hybrid DFT (HSE06) run on Sr2OsRhO6 in R-3 finished: maximum local spin moment = 2.078 μB
DFT (r2SCAN) run on Ag2HgGeSe2Te2 in P1 finished: calculated band gap E_g = 0.23 eV
DFT (r2SCAN) run on distorted-rutile NbO2 in I41/a finished: lowest q = 0 optical phonon frequency ν_opt (minus sign if imaginary) = 72.13 cm-1
hybrid DFT (HSE06) run on AlAsO4 in C2221, -2% equibiaxial strain in (001) finished: calculated minimum direct energy gap = 6.233 eV, harmonic average of the effective mass of holes over crystal directions = 2.676 m_e
hybrid DFT (HSE06) run on Cs4BeAsP in R3m finished: unit-cell parameter a = 6.167 angstrom, length of lattice vector c = 26.97 angstrom, calculated density = 3.625 g/cm^3, mean nearest-neighbor separation = 2.948 angstrom
evGW@r²SCAN run on PbTi4O9 in C2 finished: calculated band gap E_g = 5.80 eV
hybrid DFT (HSE06) run on Mo2Al3 in I4/mmm, +2.4% equibiaxial strain in (001) finished: electronic density of states near the Fermi level (within about 0.2 eV) = 0.290 states/eV per atom, E_strain = 16.35 meV per atom, direction-averaged in-plane stress σ_ip (positive for tension) = 6.888 GPa
PET-MAD-S 1.6 (machine-learned potential) run on MgPb3S3Se in Pmmm finished: volume = 25.5 Å³ per atom
DFT (r2SCAN) run on HfRuGe in P-6m2 finished: stiffness matrix element C13 = 91.12 GPa, stiffness matrix element C33 = 276.8 GPa, stiffness matrix element C44 = 52.02 GPa, Hill-averaged Poisson ratio = 0.371, isotropic aggregate V_P = 4.673 km/s, isotropic aggregate V_S = 2.118 km/s
BEEF-vdW run on Fe2Pt7 in P-31m, +1.5% strain along the [0001] axis, no transverse cell relaxation finished: magnetic moment per atom = 0.97 Bohr magnetons per atom
DFT-PBEsol run on Ta3Pb in I-42m, -1.5% equibiaxial strain in (110) finished: volume = 19.3 Å³ per atom
DFT (r2SCAN) run on Co5Ni3 in Cmmm, uniaxially strained by +2.25% along [100] finished: magnetic moment per atom = 1.40 Bohr magnetons per atom
DFT (r2SCAN) run on Ca6SSe3Te2 in C2/m finished: harmonic average of the effective mass of holes over crystal directions = 0.423 m_e
DFT (r2SCAN) run on Ti8MnWCo2 in C2/m, [100]–[010] shear strain: +1.5% finished: electronic density of states near the Fermi level (within about 0.4 eV) = 1.202 states/eV per atom, E_strain = 0.910 meV per atom, shear stress = 1.329 GPa
DFT (r2SCAN) run on ZrSiS in P4/nmm, -3% biaxial strain in the (110) plane finished: lowest q = 0 optical phonon frequency ν_opt (minus sign if imaginary) = 137.2 cm-1
PBEsol+DMFT run on VFeIrNi in Pmmm, -0.5% equibiaxial strain in (001) finished: highest long-lived on-site d-electron moment in the paramagnetic (PM) phase = 0.939 μB, largest instantaneous d-shell magnetic moment = 2.000 μB, ratio of the quasiparticle effective mass to the band mass = 1.912
hybrid DFT (HSE06) run on CrW2CN2 in I4/mmm finished: formation enthalpy = 0.24 eV per atom
DFT-PBEsol run on Zr3Ga4 in Immm, -1% equibiaxial strain in (001) finished: volume = 18.0 Å³ per atom
DFT-PBEsol run on NbMnIrAl in F-43m (remark: without LO-TO splitting) finished: maximum zone-center phonon frequency (no LO-TO splitting) = 317 cm-1
revM11 run on CsRbAgAs in P21/m, same cell size and shape as CsRbAgSb finished: calculated minimum direct energy gap = 4.933 eV
SevenNet-0 (machine-learned potential) run on La2Pd4GeSb3 in P-4m2 finished: volume = 22.4 Å³ per atom
hybrid DFT (HSE06) run on LiZrNiIn in P-43m (remark: doubtful: it includes the strain energy of another functional's geometry) finished: ΔE vs. F-43m order = 194.2 meV per atom
PET-OMat-S (machine-learned potential) run on Cs2TiBr4I2 in Immm finished: lowest q = 0 optical phonon frequency ν_opt (minus sign if imaginary) = 15.85 cm-1
HSE06+D3 run on C4H12Br4FeP in F-43m, +1% biaxial strain in the (001) plane (remark: doubtful: the step to a band edge, which was taken from another method's bands, may not hold here) finished: calculated band gap E_g = 3.21 eV
hybrid DFT (HSE06) run on Fr3RbCu4 in Pmmm, +0.5% equibiaxial strain in (001) finished: calculated band gap E_g = 0.00 eV
MACE-MPA-0 (machine-learned potential) run on CoIrPt2Cu2 in C2/m finished: volume = 13.7 Å³ per atom
r²SCAN+rVV10 run on C6H18Cr2N12 in R-3, +1.6% strain along the [1-100] axis, no transverse cell relaxation (remark: doubtful) finished: harmonic average of the effective mass of holes over crystal directions = 7.296 m_e
DFT (r2SCAN) run on MgCoGa in P4/nmm finished: lowest q = 0 optical phonon frequency ν_opt (minus sign if imaginary) = 136.2 cm-1
DFT-PBEsol run on FeCo2Pt5Ni2 in P2/m finished: unit-cell parameter a = 4.517 angstrom, b-axis length = 2.672 angstrom, length of lattice vector c = 10.84 angstrom, calculated density = 16.16 g/cm^3, mean nearest-neighbor separation = 2.596 angstrom, conventional unit cell angle β = 95.80 deg
DFT (r2SCAN) run on VPd6In in P4/mmm finished: unit-cell parameter a = 3.926 angstrom, length of lattice vector c = 7.906 angstrom, calculated density = 10.96 g/cm^3, mean nearest-neighbor separation = 2.734 angstrom, shortest bond length from In to its first coordination sphere = 2.776 angstrom, d_max from In to its first coordination shell = 2.853 angstrom
DFT (r2SCAN) run on Nb4InSnC2 in P-6m2 finished: stiffness matrix element C33 = 264.7 GPa, stiffness matrix element C44 = 107.1 GPa, Hill-averaged Poisson ratio = 0.270, isotropic aggregate V_P = 5.884 km/s, isotropic aggregate V_S = 3.302 km/s, Debye temperature from elastic constants = 435.4 K
TM run on Ba4Rh2AuZn in P-6m2 finished: calculated band gap E_g = 0.00 eV